compound; space group; case; theory; remark; result
Ta2N; P-31m, #162; B_i, energetically preferred kick-out site, B on the N site with the N atom pushed off-lattice, B coordinated by 6 Ta; r²SCAN; -; "Bader charge of B -1.76 e; Bader volume of B 11.0 Å³"
Ti2N; P42/mnm; B trapped at a vacancy of Ti, B next to 1 N; r²SCAN; -; "Bader charge of B -0.36 e; Bader volume of B 11.7 Å³"
boron in place of an hafnium atom in amorphous Hf41Si11N48; -; averaged over the different sites; r²SCAN; a learned potential made the glass; "Bader charge of B 1.40 e; Bader volume of B 5.5 Å³; magnetic moment of B 0 μB; distance from B to its nearest atom 1.46 Å"
an extra B atom in amorphous TaN; -; in one cell, at the highest saddle of the easiest endless path, with nearby atoms N 2.03, Ta 2.08, Ta 2.13, Ta 2.26, Ta 2.27, Ta 2.28, Ta 2.53 Å away; r²SCAN; a learned potential made the glass; "Bader charge of B -1.23 e; rough partial volume of B 12.6 Å³; largest displacement of a host atom (one of N) 0.99 Å"
amorphous Ta39Al14N47 with one added B atom; -; starting positions at the largest voids, after relaxation, mean over sites; r²SCAN; a learned potential made the glass; "Bader charge of B (at rest) 0.93 e; Bader volume of B (at rest) 5.8 Å³; magnetic moment of B (at rest) 0 μB; distance from B to its nearest atom (at rest) 1.55 Å"
an extra B atom in amorphous Ti60Ni40; -; in one cell, at the highest saddle of the easiest endless path, with nearby atoms Ni 1.96, Ni 2.10, Ti 2.18, Ti 2.26, Ti 2.28, Ti 2.44, Ti 2.51 Å away; r²SCAN; a learned potential made the glass; "Bader charge of B -1.28 e; rough partial volume of B 9.6 Å³; change in the cell's magnetic moment on adding B 0.28 μB; largest displacement of a host atom (one of Ti) 0.95 Å"
IrO2; P42/mnm, #136; interstitial B (B_i) diffusion, transition state (highest barrier) for 3D diffusion, B surrounded by 2 O, host Ir off its lattice positions; r²SCAN; -; "Bader charge of B 2.18 e; Bader volume of B 1.9 Å³"
wurtzite BeO; -; B_Be, charge -3, atom: B with 1 O at 1.38 Å and 4 Be at 1.77 to 2.06 Å, part of the defect; r²SCAN; -; Bader charge of B (ground state) -0.66 e
boron in place of an nickel atom in amorphous Ni60Nb40; -; averaged over the different sites; r²SCAN; a learned potential made the glass; "Bader charge of B -0.89 e; Bader volume of B 10.4 Å³; magnetic moment of B 0 μB; distance from B to its nearest atom 2.05 Å"
h-BN; P63/mmc; Be on B's site next to a vacancy of N, at the measured lattice, charge 0, atom: B with 2 N at 1.43 to 1.45 Å, 1.4 Å from the defect; r²SCAN; the vacancy's electrons may be shared out unevenly; "Bader charge of B (ground state) 1.45 e; change in the Bader charge of B (from the perfect crystal) -0.77 e"
clean MgO(100) slab; -; "B atom (in B2H6; bonded to 4 H) of reacted B2H6 (rearranged), surface coverage 0.71 nm⁻²"; r²SCAN on r²SCAN+rVV10 geometries; other products may be lower; "Bader charge of B (ground state) 1.79 e; Bader charge of B (with the core hole, counting its charge) -0.01 e; adsorbate's gain of Bader electrons with the core hole (which overstates the charge transfer) 0.17"